First-principles data

1. WSiC2 in R3m: PBEsol V/N 11.5 Å3/atom
2. AsCd$_6$Cs$_3$P$_5$Rb$_3$ in P31m, no. 157: PET-OMAD-S (machine-learned potential) V/N 31.0 Å3/atom
3. Ca$_5$Se$_4$Te in I4/m, no. 87: LDA V/N 25.5 Å3/atom
4. Ir$_8$Ni in I4/mmm, no. 139: MACE-MPA-0 (machine-learned potential) V/N 14.1 Å3/atom
5. LuSe2 in Pmmn, -1.5% uniaxial strain along [100]: PBEsol V/N 21.0 Å3/atom
6. AlCo$_4$GaTi$_2$ in P4/mmm, no. 123, P4/mmm order with 67% unlike pairs: PBEsol V/N 11.9 Å3/atom
7. CoMo2Si2 in C2/m: PET-OMat-S (machine-learned potential) V/N 13.4 Å3/atom
8. Ni8B3C in P422, +2.4% biaxial strain in the (110) plane: SevenNet-l3i5 (machine-learned potential) V/N 8.9 Å3/atom